DFT results

Compound & System & Functional & Remark & Result \\
\hline
amorphous InGaZnO4 & O atom (bonded to 1 Ga and 2 Zn; to 1 Ga and 3 Zn without the defect; 1.98 Å from the defect) at interstitial H (charge -1; as a hydroxyl; nearest metals Ga at 2.5 Å, Ga at 2.5 Å, Zn at 2.6 Å, Zn at 3.0 Å and In at 3.3 Å) & LAK on r2SCAN geometries & such values missed their lab check; a learned potential made the glass; it may ionize in a larger cell; metals trap two of the electrons, and in HSE06 such forms are almost never as stable as charge +1; includes a lasting rearrangement of the glass & ¹⁷O quadrupolar coupling constant C_Q 3.78 MHz \\
α-quartz SiO2(0001) with a geminal silanol density of 9.7 nm⁻² & O atom (bonded to C and Al; accepting an H bond from O) of intact adsorbed AlMe2(OiPr), coverage = 0.70/nm2 & HSE06 ΔSCF on r2SCAN+rVV10 geometries & not checked against measurements & O 1s BE shift (ref. O bound to C and Al in DMAI vapor) -0.24 eV \\